Simulation summary

rev-vdW-DF2 on r²SCAN+rVV10 geometries run on hydrogenated amorphous silicon carbonitride (a-SiCN:H, 21 at.% H, Si₄₆N₃₂C₂₆H₂₈ cell), one Ne atom (remark: not checked against measurements; the glass is a bond-switching model; in some cells the top is approximate, as no saddle converged) finished: median activation energy of permeability for 5 model cells (peak of the lowest-barrier path across the glass, gas-phase reference) = 1.22 eV